Computed values

At the CCSD(T)//ωB97X-D3(BJ) level, the gas-phase dissociative electron attachment e⁻ + GaF(OH) → GaF + OH⁻ (remark: not checked against measurements) shows a thermodynamic energy threshold E$_{thr}$ at 0 K of 0.13 eV.
At the PBE0-D3(BJ)//ωB97X-D3(BJ) level, the gas-phase dissociative ionization e⁻ + IrHF2 → IrHF + F⁺ + 2 e⁻ (remark: not checked against measurements; a ground state's spin is unsure) shows a thermodynamic energy threshold E$_{thr}$ at 0 K of 22.16 eV.
According to ωB97M-V//ωB97X-D3(BJ), the gas-phase dissociative electron attachment e⁻ + AlBr3(py) → AlBr2(py) + Br⁻ (py: pyridine) (remark: not checked against measurements) has a thermodynamic energy threshold E$_{thr}$ at 0 K of 1.38 eV.
At the PBE0-D3(BJ)//ωB97X-D3(BJ) level, dissociative electron attachment to gas-phase MoF$_{3}$ yielding F⁻ and MoF$_{2}$ (remark: not checked against measurements) shows a thermodynamic energy threshold E$_{thr}$ at 0 K of 2.11 eV.
At the CCSD(T)//ωB97X-D3(BJ) level, dissociative electron attachment to gas-phase WH$_{2}$F yielding H⁻ and WHF (remark: not checked against measurements) shows a thermodynamic energy threshold E$_{thr}$ at 0 K of 2.29 eV.
According to CCSD(T)//ωB97X-D3(BJ), the gas-phase ion-pair formation e⁻ + MePO3H2 → PO(OH)2⁻ + CH3⁺ + e⁻ (parent molecule: methylphosphonic acid) (remark: not checked against measurements) has a thermodynamic energy threshold E$_{thr}$ at 0 K of 11.38 eV.
According to ωB97M-V//ωB97X-D3(BJ), the gas-phase dissociative electron attachment e⁻ + Cu(dmap)2 → Cu(dmap) + dmap⁻ (dmap: 1-dimethylamino-2-propoxo) (remark: not checked against measurements) has a thermodynamic energy threshold E$_{thr}$ at 0 K of 1.90 eV.
According to ωB97M-V//ωB97X-D3(BJ), the gas-phase ion-pair formation e⁻ + SiEt2Cl2 → SiEtCl2⁻ + C2H5⁺ + e⁻ (remark: not checked against measurements) has a thermodynamic energy threshold E$_{thr}$ at 0 K of 9.58 eV.
At the r2SCAN-D4//ωB97X-D3(BJ) level, the dissociative (e,2e) reaction of gas-phase PtO$_{2}$ leading to neutral PtO and the O⁺ ion (remark: not checked against measurements) shows a thermodynamic energy threshold E$_{thr}$ at 0 K of 18.73 eV.
At the ωB97M-V//ωB97X-D3(BJ) level, the gas-phase dissociative electron attachment e⁻ + HfCl3(StBu) → HfCl3⁻ + StBu (remark: not checked against measurements) shows a thermodynamic energy threshold E$_{thr}$ at 0 K of 2.62 eV.
At the B2GP-PLYP-D3(BJ)//ωB97X-D3(BJ) level, the gas-phase ion-pair formation e⁻ + Se(vinyl)Cl → Se(vinyl)⁺ (rearranged) + Cl⁻ + e⁻ (remark: not checked against measurements; a ground state's spin is unsure) shows a thermodynamic energy threshold E$_{thr}$ at 0 K of 7.42 eV.
According to ωB97M-V//ωB97X-D3(BJ), the gas-phase dissociative electron attachment e⁻ + HfCl4(NHMe2) → HfCl3(NHMe2)⁻ + Cl (remark: not checked against measurements) has a thermodynamic energy threshold E$_{thr}$ at 0 K of 4.37 eV.
According to CCSD(T)//ωB97X-D3(BJ), the gas-phase dissociative ionization e⁻ + SiMe3(NHMe) → SiMe2(NHMe)⁺ + CH3 + 2 e⁻ (remark: not checked against measurements) has a thermodynamic energy threshold E$_{thr}$ at 0 K of 9.41 eV.
According to r2SCAN-D4//ωB97X-D3(BJ), the gas-phase dissociative ionization e⁻ + InHEt2 → InHEt⁺ + C2H5 + 2 e⁻ (remark: not checked against measurements) has a thermodynamic energy threshold E$_{thr}$ at 0 K of 8.37 eV.
At the ωB97M-V//ωB97X-D3(BJ) level, the gas-phase electron-impact dissociative ionization e + RuFCl$_{2}$ → RuFCl⁺ + Cl + 2e (remark: not checked against measurements) shows a thermodynamic energy threshold E$_{thr}$ at 0 K of 12.44 eV.
According to B2GP-PLYP-D3(BJ)//ωB97X-D3(BJ), the gas-phase dissociative electron attachment e⁻ + SiCl3(OMe) → SiCl3 + OCH3⁻ (remark: not checked against measurements) has a thermodynamic energy threshold E$_{thr}$ at 0 K of 3.51 eV.
According to CCSD(T)//ωB97X-D3(BJ), dissociative electron attachment to gas-phase Mo(O$_{2}$CH)$_{2}$ producing Mo(O$_{2}$CH)⁻ and O$_{2}$CH (remark: not checked against measurements; a ground state's spin is unsure) has a thermodynamic energy threshold E$_{thr}$ at 0 K of 4.59 eV.
At the CCSD(T)//ωB97X-D3(BJ) level, the gas-phase dissociative electron attachment e⁻ + SnH3Ph → SnH2Ph + H⁻ (remark: not checked against measurements) shows a thermodynamic energy threshold E$_{thr}$ at 0 K of 2.47 eV.
According to PBE0-D3(BJ)//ωB97X-D3(BJ), fragmentation of a free ScS molecule into atomic scandium and the S⁻ anion upon electron capture (remark: not checked against measurements) has a thermodynamic energy threshold E$_{thr}$ at 0 K of 2.92 eV.
According to r2SCAN-D4//ωB97X-D3(BJ), dissociative electron capture by gaseous CFBr$_{2}$I to give CFBr$_{2}$⁻ and atomic iodine (remark: not checked against measurements) has a thermodynamic energy threshold E$_{thr}$ at 0 K of -0.59 eV.
At the r2SCAN-D4//ωB97X-D3(BJ) level, the gas-phase ion-pair formation e⁻ + Ta(NtBu)(NMe2) → Ta(NMe2)⁻ + NtBu⁺ (rearranged) + e⁻ (remark: not checked against measurements) shows a thermodynamic energy threshold E$_{thr}$ at 0 K of 11.46 eV.
According to r2SCAN-D4//ωB97X-D3(BJ), dissociative electron attachment to gas-phase SnH(NH$_{2}$)$_{2}$ yielding H⁻ and Sn(NH$_{2}$)$_{2}$ (remark: not checked against measurements) has a thermodynamic energy threshold E$_{thr}$ at 0 K of 0.49 eV.
At the r2SCAN-D4//ωB97X-D3(BJ) level, the gas-phase dissociative electron attachment e⁻ + ZrCl2(OMe) → ZrCl2 + OCH3⁻ (remark: not checked against measurements) shows a thermodynamic energy threshold E$_{thr}$ at 0 K of 3.70 eV.
At the B2GP-PLYP-D3(BJ)//ωB97X-D3(BJ) level, the gas-phase dissociative ionization e⁻ + Fe(C2H4)(CO)3 → Fe(C2H4)(CO)2 + CO⁺ + 2 e⁻ (remark: not checked against measurements; a ground state's spin is unsure; spin-contaminated) shows a thermodynamic energy threshold E$_{thr}$ at 0 K of 15.56 eV.